First-principles data

nickel monoaluminide (space group Pm$\bar{3}$m, No. 221) (under a constant hydrostatic pressure of 8 GPa, in tension along [100], other stresses relaxed, stress and strain counted from the hydrostatic state) was studied in DFT (r2SCAN) (remark: past the first instability in r2SCAN), where its d(Ni–Ni) (most elongated Ni–Ni bond, tensile strain ε = 70%) equals 4.797 Å.